Computed values

ZrNbC2 [R-3m]
functional: r²SCAN
wavelength of the dip in R(λ): 630 nm
reflectance at the dip: 28 %

monoclinic RbFeTe2 [C2/c]
functional: r²SCAN+rVV10
energy separation to the next valence band of the same spin: 0.29 eV

cubic Sc4P3S [Pm-3m]
functional: r²SCAN
formation energy: -1.85 eV/atom

orthorhombic VOF [Pnma]
functional: r²SCAN+U
V/N: 9.9 Å3/atom

NaEuFeH6 [F-43m]
functional: HSE06
calculated VBM–CBM gap: 1.70 eV

rhombohedral K3Tl3PbO8 [R-3m]
functional: r²SCAN
calculated smallest valence-to-conduction band separation at the same k-point: 1.46 eV
calculated energy gap including spin-orbit interaction: 1.33 eV

hexagonal PdIn6Ge2 [P-62m]
functional: r²SCAN
DOS at E_F: 0.42 per eV per atom

rhombohedral LaCoNi2Ga4 [R-3m]
functional: r²SCAN
magnitude of the Co quadrupole coupling constant: 4.38 MHz
Co NQR frequency ν_NQR (highest line): 0.925 MHz
zz component of the Ni electric-field-gradient tensor in its principal axis system: -0.32 ×10²¹ V/m²
EFG asymmetry (Ni): 0.35
magnitude of the Ni quadrupole coupling constant: 1.26 MHz
Ni NQR frequency ν_NQR (highest line): 0.644 MHz